r²SCAN+rVV10 run on vacancy-compensated Sr-doped Pca2₁ HfO₂, Sr on 3.12% of cation sites and vacancies on 1.56% of O sites, film orientation (111), 0% biaxial strain, Hf₃₁SrO₆₃ simulation cell, one quasi-random structure finished: calculated density = 10.311 g/cc, effective frequency of the polar phonons = 306 cm^-1
r2SCAN run on gold (Au) [#225], 1/6[112̄](111) slip, 3% out-of-plane tensile strain, with work against the resulting constant stress counted in the energy (remark: not checked against measurements) finished: γ_usf with in-plane atomic positions held fixed and relaxation along the plane normal = 33.7 mJ/m², fractional slip displacement at the energy maximum, relaxed only along the plane normal = 0.55, ideal shear strength (atoms relaxed only normal to the slip plane) = 0.62 GPa, GSFE at full slip (normal relaxation only) = 12.7 mJ/m²
transition-state theory with Eckart tunneling on CCSD(T)//ωB97X-D3(BJ) run on the gas-phase oxidative addition MoI4 + NH3 → MoH(NH2)I4 (remark: the same calculation in ωB97M-V missed its lab check on rates; needs a change of spin, so may be far slower; may be far slower at low pressure; its basis overbinds saddles with such heavy atoms, so the barrier is probably too low) finished: log₁₀ k_∞ at 100 °C (singlet PES, k_∞ in cm³ molec⁻¹ s⁻¹) = -32.8, log₁₀ k_∞ at 200 °C (singlet PES, k_∞ in cm³ molec⁻¹ s⁻¹) = -28.7, log₁₀ k_∞ at 300 °C (singlet PES, k_∞ in cm³ molec⁻¹ s⁻¹) = -26.0, log₁₀ k_∞ at 400 °C (singlet PES, k_∞ in cm³ molec⁻¹ s⁻¹) = -24.0
rev-vdW-DF2 run on CH₃CCH₃(ads) → CH₃CCH₂(ads) + H(ads) on Al-terminated γ-TiAl(110) (remark: not checked against measurements) finished: energy change of the surface reaction, each species adsorbed on its own = -0.57 eV
rev-vdW-DF2 run on the reaction Al(iPr-amd)(C2H5)2* → Al(C2H5)2* + iPr-amd* on Al/Co-terminated CoAl(110), iPr-amd: N,N'-diisopropylacetamidinate (remark: this method puts whole depositions too far uphill) finished: energy change of the surface reaction, each species adsorbed on its own = -0.50 eV
optB86b-vdW run on single-layer MoSe₂ stacked on polar single-layer CuBiP₂Se₆, commensurate 2×2 on 1×1 cell with the polar layer strained, on reversal of that layer's dipole to point toward MoSe₂ instead of away (remark: not checked against measurements) finished: (E_final − E_initial)/A = -1.05 meV Å⁻², change in the electrostatic potential jump across the slab (upper minus lower vacuum) = 0.650 V, change in valence band offset (MoSe₂ VBM minus polar-layer VBM) = -0.364 eV, atom-averaged electrostatic potential shift, MoSe₂ minus polar layer = 0.346 V
RPBE ΔSCF on r²SCAN+rVV10 geometries run on bare Ru(0001), Ti atom (in Cl3Ti; bonded to 3 Cl, and to Ru of the surface) of the adsorbed product of the step TiCl4 → TiCl3* + Cl*, coverage 0.99 per nm² (remark: not checked against measurements; the product may have lower forms; less sure for a transition metal in a compound) finished: Ti 2p3/2 chemical shift from titanium bonded to 4 Cl in the free TiCl₄ molecule, vacuum-referenced by adding the adsorbate-free surface's work function = -5.18 eV
PBE0-D3(BJ)//ωB97X-D3(BJ) run on gas-phase dissociative electron attachment e⁻ + Nb(NtBu)H2 → Nb(NtBu)H + H⁻ (remark: not checked against measurements) finished: thermodynamic threshold energy at 0 K = 2.25 eV
RPBE + defect scattering theory run on columbium (Nb) [#229], cobalt at a substitutional site (Co_Nb) (remark: it's magnetic in only some functionals) finished: specific residual resistivity (dilute limit) = 2.55 μΩ cm per at.%
DD-r²SCAN run on cubic boron nitride, complex formed by a boron vacancy and a nitrogen vacancy (V_B–V_N), charge-state-specific ground-state geometry (remark: not checked against measurements) finished: charge-state -1 relaxation volume, Fermi level pinned to the valence band edge = -1.0 Å^3, relaxation volume of the defect with charge -1, electron chemical potential at the CBM = -1.6 Å^3, lowest (most negative or least positive) strain derivative of the formation energy among defect orientations, (001) biaxial tension, charge state -1, Fermi level at the valence band maximum = 2 meV/%, maximum dE_f/dε over defect orientations for biaxial tensile strain in the (001) plane, q = -1, E_F at the VBM = 56 meV/%, strain sensitivity of the defect formation energy under [110] uniaxial tensile stress, signed minimum over orientations (q = -1, Fermi level at VBM) = -9 meV/%, max ∂E_form/∂ε for [110] uniaxial stress, tension positive, maximum taken over orientations, charge state q = -1, ε_F = VBM = 65 meV/%
PBEsol ΔSCF on r²SCAN geometries run on cuprite red copper oxide, nitrogen substituting for oxygen (N_O), charge -1, atom: Cu with 1 N at 1.81 Å and 1 O at 1.87 Å, 1.8 Å from the defect (remark: such values missed their lab check, which had only other elements) finished: change in copper 2p binding energy from its perfect-crystal value = -0.59 eV
HSE06 ΔSCF on r²SCAN+rVV10 geometries run on bare amorphous InGaZnO₄ substrate, F atom (bonded to C; F-C 1.39 Å) of intact adsorbed hexafluorobutadiene, 0.86 nm⁻² coverage (remark: not checked against measurements; one small patch, and a learned potential made the glass; a bond of the surface opens) finished: F 1s BE relative to that of F bound to C in C₄F₆ vapor (1.35 Å from the adjacent heavy atom) = -2.31 eV